Within DFT (LDA), HfTaTi2N4 (space group No. 139) is found to have an electronic density of states near the Fermi level (within about 0.2 eV) of 0.422 states/eV per atom. IrPtNiAl3 (space group P4mm) was studied in M06-SX, where its electronic density of states near the Fermi level (within about 0.2 eV) equals 0.183 states/eV per atom. TiWCN (space group No. 31) was studied in DFT-PBEsol, where its electronic density of states near the Fermi level (within about 0.2 eV) equals 0.750 states/eV per atom, its modulus of rigidity (Hill average) equals 210.9 GPa, its VRH-averaged elastic modulus E equals 521.4 GPa, its isotropic Poisson ratio (VRH) equals 0.236, its isotropic aggregate VP equals 7.542 km s⁻¹ and its vt (polycrystal) equals 4.432 km s⁻¹. Within DFT-HSE06, Ti2ZnN (space group No. 166) is found to have an electronic density of states near the Fermi level (within about 0.2 eV) of 0.409 states/eV per atom and a Fermi-surface average of vF of 4.112 10⁵ m/s. Within DFT-PBEsol, LaAuAl3 (space group No. 107) is found to have an electronic density of states near the Fermi level (within about 0.2 eV) of 0.253 states/eV per atom, a direction-averaged ωp of 4.085 eV, a bare in-plane plasma frequency ωp,ab of 4.178 eV, an ωp ∥ c of 3.892 eV, a bulk resistivity × MFP, directional mean of 22.05 10⁻¹⁶ Ω m² and an in-plane ρ0 × λ (⊥ c) of 21.62 10⁻¹⁶ Ω m². MgNiP (space group No. 187) was studied in DFT-r2SCAN, where its electronic density of states near the Fermi level (within about 0.2 eV) equals 0.384 states/eV per atom, its Fermi-surface average of vF equals 7.216 10⁵ m/s, its direction-averaged ωp equals 6.205 eV, its bare in-plane plasma frequency ωp,ab equals 6.851 eV, its ωp ∥ c equals 4.649 eV and its bulk resistivity × MFP, directional mean equals 9.911 10⁻¹⁶ Ω m². Ge2SSe2Te (space group No. 156) (in the Zr2SSe2Te lattice) was studied in r²SCAN+rVV10, where its electronic density of states near the Fermi level (within about 0.2 eV) equals 0.325 states/eV per atom. Ti2Cu3Ga (space group No. 123) was studied in r²SCAN+SOC (remark: doubtful), where its electronic density of states near the Fermi level (within about 0.2 eV) equals 0.467 states/eV per atom. Within MS-PBEl, GaAl3N3As (space group No. 6) (+1.6% strain along [100], no Poisson relaxation) is found to have an electronic density of states near the Fermi level (within about 0.2 eV) of 0.068 states/eV per atom, an elastic strain energy of 2.974 meV per atom and a σ (uniaxial, tension positive) of 4.391 GPa. Within rSCAN, Nb6RuAu (space group Pm-3) is found to have an electronic density of states near the Fermi level (within about 0.2 eV) of 0.719 states/eV per atom. Within r²SCAN+rVV10, WSTe (space group P-3m1) is found to have an electronic density of states near the Fermi level (within about 0.2 eV) of 0.307 states/eV per atom. Within DFT (LDA), TiW (space group No. 227) (in the VW lattice) is found to have an electronic density of states near the Fermi level (within about 0.2 eV) of 1.325 states/eV per atom and a Fermi-surface average of vF of 4.709 10⁵ m/s. Within LAK, D022 NbAl3 (space group I4/mmm) is found to have an electronic density of states near the Fermi level (within about 0.2 eV) of 0.135 states/eV per atom. Zr2LiS4 (space group P2/m) was studied in DFT-HSE06, where its electronic density of states near the Fermi level (within about 0.2 eV) equals 0.294 states/eV per atom. C15 NbCo2 (space group Fd-3m) (+3% biaxial strain in the (001) plane, other dimensions held) was studied in DFT-PBEsol, where its electronic density of states near the Fermi level (within about 0.2 eV) equals 1.709 states/eV per atom, its elastic strain energy equals 37.81 meV per atom and its mean biaxial stress (tension positive) equals 15.12 GPa. Within DFT-PBEsol, Ru3AlNi2 (space group No. 156) is found to have an electronic density of states near the Fermi level (within about 0.2 eV) of 0.827 states/eV per atom, a modulus of rigidity (Hill average) of 125.9 GPa, a VRH-averaged elastic modulus E of 323.7 GPa, a C11 of 437.0 GPa, a C12 of 161.1 GPa and a C13 of 154.7 GPa.